r2SCAN+rVV10 run on triclinic TaNbTiSnS8 [P-1] (remark: doubtful: it includes the strain energy of another functional's geometry) finished: formation energy referenced to the P-1 phases of Nb2TiSnS8 and Ta2TiSnS8 = -1.871 meV atom⁻¹